First-principles data

Q: What does DFT-r2SCAN give for Hf4PbB7 [P-6m2]?
A: The Wulff-averaged surface energy is 0.40 J/m2, the Wulff area ratio A_{hkl}/A_total for the dominant form is 91 % and the crystal elongation from the Wulff construction is 1.

Q: What does DFT-r2SCAN give for trigonal TlCa3InTe4 [#164]?
A: The Wulff-averaged surface energy is 0.16 J/m2, the Wulff area ratio A_{hkl}/A_total for the dominant form is 62 %, the equilibrium morphology flatness is 3.92, the crystal elongation from the Wulff construction is 1 and the formation energy of a 5-nanometer particle is -1.310 eV per atom.

Q: What does r2SCAN+rVV10 give for orthorhombic CsCu2TaTe2S2 [#40] (remark: with most of the surface rearranged)?
A: The Wulff-averaged surface energy is 0.33 J/m2, the Wulff area ratio A_{hkl}/A_total for the dominant form is 47 % and the equilibrium morphology flatness is 1.2.

Experimentally, Al2O3 (R-3c) has a mean surface energy of 1 J/m² (from equilibrium with liquid nickel, sessile drop).
Task: estimate the DFT-r2SCAN result for alpha-aluminum oxide.
Answer: Wulff-averaged surface energy 1.99 J/m2, Wulff area ratio A_{hkl}/A_total for the dominant form 43 %, equilibrium morphology flatness 1.04, crystal elongation from the Wulff construction 1, Wadell sphericity of the Wulff polyhedron 0.94 and formation energy of a 5-nanometer particle -3.174 eV per atom

Task: estimate the DFT-r2SCAN result for triclinic Hf8O15F2 [#2].
Answer: Wulff-averaged surface energy 0.72 J/m2, Wulff area ratio A_{hkl}/A_total for the dominant form 65 %, equilibrium morphology flatness 3.76, crystal elongation from the Wulff construction 1.09, Wadell sphericity of the Wulff polyhedron 0.66 and formation energy of a 5-nanometer particle -3.706 eV per atom

Task: estimate the DFT-r2SCAN result for V2O5 [P42/mbc] (remark: with most of the surface rearranged).
Answer: Wulff-averaged surface energy 0.18 J/m2, Wulff area ratio A_{hkl}/A_total for the dominant form 72 %, equilibrium morphology flatness 1, crystal elongation from the Wulff construction 2.92, Wadell sphericity of the Wulff polyhedron 0.77 and formation energy of a 5-nanometer particle -2.431 eV per atom

Task: estimate the DFT-r2SCAN result for trigonal Sr5Ir2O9 [#150].
Answer: Wulff-averaged surface energy 0.94 J/m2, Wulff area ratio A_{hkl}/A_total for the dominant form 60 %, equilibrium morphology flatness 1, crystal elongation from the Wulff construction 1.82, Wadell sphericity of the Wulff polyhedron 0.89 and formation energy of a 5-nanometer particle -2.166 eV per atom

Q: What does DFT-r2SCAN give for trigonal Zr5Cd4PbB8 [#164] (remark: with most of the surface rearranged)?
A: The Wulff-averaged surface energy is 0.58 J/m2, the Wulff area ratio A_{hkl}/A_total for the dominant form is 79 % and the crystal elongation from the Wulff construction is 1.

Q: What does r2SCAN+rVV10 give for chalcopyrite lithium gallium telluride?
A: The Wulff-averaged surface energy is 0.45 J/m2, the Wulff area ratio A_{hkl}/A_total for the dominant form is 47 %, the equilibrium morphology flatness is 1, the crystal elongation from the Wulff construction is 1.08, the Wadell sphericity of the Wulff polyhedron is 0.93 and the formation energy of a 5-nanometer particle is -0.608 eV per atom.

Q: What does DFT-r2SCAN give for monoclinic KBa2ReO6 [#14]?
A: The Wulff-averaged surface energy is 0.63 J/m2, the Wulff area ratio A_{hkl}/A_total for the dominant form is 32 %, the equilibrium morphology flatness is 1, the crystal elongation from the Wulff construction is 1.03, the Wadell sphericity of the Wulff polyhedron is 0.94 and the formation energy of a 5-nanometer particle is -2.392 eV per atom.

Task: estimate the DFT-r2SCAN result for monoclinic RbSr3Nb8O16 [#11].
Answer: Wulff-averaged surface energy 0.90 J/m2, Wulff area ratio A_{hkl}/A_total for the dominant form 59 %, equilibrium morphology flatness 2.87, crystal elongation from the Wulff construction 1.02, Wadell sphericity of the Wulff polyhedron 0.74 and formation energy of a 5-nanometer particle -2.689 eV per atom

Q: What does r2SCAN+rVV10 give for CsSe4S5 [P-1]?
A: The Wulff-averaged surface energy is 0.16 J/m2, the Wulff area ratio A_{hkl}/A_total for the dominant form is 22 %, the equilibrium morphology flatness is 1.11, the crystal elongation from the Wulff construction is 1.24, the Wadell sphericity of the Wulff polyhedron is 0.90 and the formation energy of a 5-nanometer particle is -0.154 eV per atom.

Task: estimate the DFT-r2SCAN result for NiAs-type barium monoxide [#194] (face: (1 1 4)).
Answer: Wulff-averaged surface energy 0.66 J/m2, Wulff area ratio A_{hkl}/A_total for the dominant form 43 %, equilibrium morphology flatness 1.09, crystal elongation from the Wulff construction 1, Wadell sphericity of the Wulff polyhedron 0.96 and formation energy of a 5-nanometer particle -2.638 eV per atom

Task: estimate the DFT-r2SCAN result for tetragonal bismuth(III) oxide (Bi2O3) [#114].
Answer: Wulff-averaged surface energy 0.38 J/m2, Wulff area ratio A_{hkl}/A_total for the dominant form 53 %, equilibrium morphology flatness 1.12, crystal elongation from the Wulff construction 1, Wadell sphericity of the Wulff polyhedron 0.93 and formation energy of a 5-nanometer particle -1.222 eV per atom

Q: What does r2SCAN+rVV10 give for Sr2N [R-3m]?
A: The Wulff-averaged surface energy is 0.55 J/m2, the Wulff area ratio A_{hkl}/A_total for the dominant form is 30 %, the equilibrium morphology flatness is 1.31, the crystal elongation from the Wulff construction is 1 and the formation energy of a 5-nanometer particle is -0.591 eV per atom.

Task: estimate the r2SCAN+rVV10 result for Hf2CuSi2PSe [P4/nmm].
Answer: Wulff-averaged surface energy 0.72 J/m2, Wulff area ratio A_{hkl}/A_total for the dominant form 72 %, equilibrium morphology flatness 5.46, crystal elongation from the Wulff construction 1, Wadell sphericity of the Wulff polyhedron 0.61 and formation energy of a 5-nanometer particle -0.759 eV per atom

Q: What does r2SCAN+rVV10 give for Pr2Ni2Br [P63/mmc]?
A: The Wulff-averaged surface energy is 0.94 J/m2, the Wulff area ratio A_{hkl}/A_total for the dominant form is 35 %, the equilibrium morphology flatness is 1.92, the crystal elongation from the Wulff construction is 1, the Wadell sphericity of the Wulff polyhedron is 0.89 and the formation energy of a 5-nanometer particle is -0.664 eV per atom.

Measurements on Si3N4 (phase not stated) find a mean surface energy of 1.8 J/m² (powder, clean, not oxidised).
Q: What does DFT-r2SCAN give for Si3N4 [P2/m]?
A: The Wulff-averaged surface energy is 2.35 J/m2, the Wulff area ratio A_{hkl}/A_total for the dominant form is 27 %, the equilibrium morphology flatness is 1.08, the crystal elongation from the Wulff construction is 1.23, the Wadell sphericity of the Wulff polyhedron is 0.91 and the formation energy of a 5-nanometer particle is -1.011 eV per atom.

Task: estimate the r2SCAN+rVV10 result for HgZn3S4 [P-43m].
Answer: Wulff-averaged surface energy 0.60 J/m2, Wulff area ratio A_{hkl}/A_total for the dominant form 86 %, equilibrium morphology flatness 1, crystal elongation from the Wulff construction 1, Wadell sphericity of the Wulff polyhedron 0.93 and formation energy of a 5-nanometer particle -0.664 eV per atom

Task: estimate the r2SCAN+rVV10 result for orthorhombic B3AsO6 [#19] (remark: with most of the surface rearranged).
Answer: Wulff-averaged surface energy 0.36 J/m2, Wulff area ratio A_{hkl}/A_total for the dominant form 38 %, equilibrium morphology flatness 1.57, Wadell sphericity of the Wulff polyhedron 0.84 and formation energy of a 5-nanometer particle -2.164 eV per atom

Q: What does r2SCAN+rVV10 give for monoclinic cesium thorate (Cs2ThO3) [#12]?
A: The Wulff-averaged surface energy is 0.53 J/m2, the Wulff area ratio A_{hkl}/A_total for the dominant form is 38 %, the equilibrium morphology flatness is 1.11, the crystal elongation from the Wulff construction is 1.01, the Wadell sphericity of the Wulff polyhedron is 0.90 and the formation energy of a 5-nanometer particle is -2.666 eV per atom.

Task: estimate the r2SCAN+rVV10 result for tetragonal Th3O4Te2 [#139].
Answer: Wulff-averaged surface energy 0.47 J/m2, Wulff area ratio A_{hkl}/A_total for the dominant form 74 %, equilibrium morphology flatness 5.44, crystal elongation from the Wulff construction 1, Wadell sphericity of the Wulff polyhedron 0.59 and formation energy of a 5-nanometer particle -3.242 eV per atom

Q: What does r2SCAN+U give for trigonal KCuCr2O4 [#164]?
A: The Wulff-averaged surface energy is 0.87 J/m2, the Wulff area ratio A_{hkl}/A_total for the dominant form is 56 %, the equilibrium morphology flatness is 1.06, the crystal elongation from the Wulff construction is 1, the Wadell sphericity of the Wulff polyhedron is 0.87 and the formation energy of a 5-nanometer particle is -1.857 eV per atom.

Task: estimate the r2SCAN+rVV10 result for trigonal IST (In3SbTe2) [#164].
Answer: Wulff-averaged surface energy 0.45 J/m2, equilibrium morphology flatness 1.03, crystal elongation from the Wulff construction 1 and formation energy of a 5-nanometer particle -0.193 eV per atom